First-principles data

180° domain wall on (010) in ferroelectric orthorhombic Pca2_1 ZrO2 with N substituted for O at the wall (tetragonal mode in phase across the wall, in-register polar layers, -1 charge state, defect position (0.25, 0.25, 0.25) in nonpolar parent cell units, O site of coordination number 4, one defect every 54 Å² of wall, non-crossing wall motion (O within its cation tetrahedron)) was studied in PBEsol on r2SCAN+rVV10 geometries (remark: not checked against measurements; uncorrected for its images' field, which can attract the wall), where its barrier for the wall to step through the defect (easier direction) equals 0.284 eV, its barrier for the wall to step through the defect (harder direction) equals 0.284 eV, its highest overall climb for the wall to pass the defect (easier direction) equals 0.324 eV and its highest overall climb for the wall to pass the defect (harder direction) equals 0.326 eV. Within LDA on r2SCAN+rVV10 geometries, Ti replacing Al at the 180° (10-10) DW in wurtzite-phase AlN (IDB* zigzag wall, q = +1, 185 Å² of wall per defect, wall kept planar as it moves) (remark: not checked against measurements; uncorrected for its images' field, which can attract the wall) is found to have a barrier for the wall to step through the defect (easier direction) of 5.329 eV, a barrier for the wall to step through the defect (harder direction) of 5.355 eV, a highest overall climb for the wall to pass the defect (easier direction) of 5.861 eV and a highest overall climb for the wall to pass the defect (harder direction) of 5.861 eV. Within PBEsol on r2SCAN+rVV10 geometries, Mn replacing Al at the 180° (11-20) DW in wurtzite-phase AlN (armchair inversion domain wall, charge state q = -1, areal defect density 1/(107 Å²), flat-wall motion) (remark: not checked against measurements; uncorrected for its images' field, which can attract the wall) is found to have a barrier for the wall to step through the defect (easier direction) of 1.783 eV, a barrier for the wall to step through the defect (harder direction) of 1.783 eV, a highest overall climb for the wall to pass the defect (easier direction) of 1.951 eV and a highest overall climb for the wall to pass the defect (harder direction) of 1.951 eV.